Simulation summary

[r2SCAN] Pt on Mo's site in amorphous Mo2C, mean over sites (remark: not checked against measurements; a learned potential made the glass; some hops differ from the host atom's; sites were chosen for an easy hop of the host's atom): binding energy to a neighbouring Mo vacancy (positive if they attract) = 0.48 eV, activation energy of the vacancy hop relative to Mo's own (barrier difference less binding) = -0.64 eV